DFT results

[BEEF-vdW] BiTe (Fm-3m) (remark: doubtful): Fermi-surface average of vF = 10.87 10⁵ m/s
[PET-OMat-S+D3(BJ) (machine-learned potential)] FeO4 (I-42m): c44 = 6.27 GPa, Hill-averaged Poisson ratio = 0.052